DFT results

In the lab, CoPt (CuAuI type, P4/mmm) shows an ordered moment of 1.6 μB (for Co, atomically ordered). At the AM05 level, CoPt (Pm-3m) shows a density of states within about 0.2 eV of the Fermi energy of 1.748 states/eV per atom, a spin polarization near EF of -82.06 % and a maximum site-projected spin moment of 1.882 Bohr magnetons.